{"formula": "Ta3Mo2B6", "sg": "Cmmm", "xc": "DFT (r2SCAN)", "density of states at the Fermi energy including spin-orbit interaction [per eV per atom]": 0.36}